DFT results

Compound	Space group	System	Theory	Remark	Change in the relaxed work of separation per Ru atom (its segregation energy from the crystal to the new surface, negative if it embrittles) [eV]	Relative change in the relaxed work of separation (from the pure crystal's) [%]
Mo	Im-3m, #229	(100) cleavage with Ru replacing Mo atoms at the fracture plane, Γ_Ru = 2.52 nm⁻² (1 per 4 primitive 2D cells), cell charge q = 0, cleaved between atomic planes spaced by 1.58 Å	r2SCAN+rVV10 on r2SCAN geometries	the same calculation in r2SCAN missed its lab check; r2SCAN probably overstates the clean faces' magnetism	-1.20	-6.5